Simulation summary

SrPbW2Se8 (space group I-4)
functional: evGW0@r2SCAN
theoretical Eg: 1.4 eV